First-principles data

At the DFT-LDA level, NaAuS (P63/mmc) (remark: without LO-TO splitting) shows a maximum zone-center phonon frequency (no LO-TO splitting) of 180 cm^-1.

At the PET-OMat-S (machine-learned potential) level, monoclinic RuMoCa2O6 (C2/m) (remark: doubtful: it relaxed to a cell whose proportions differ from the given one's by over 8%; without LO-TO splitting) shows a maximum zone-center phonon frequency (no LO-TO splitting) of 621 cm^-1.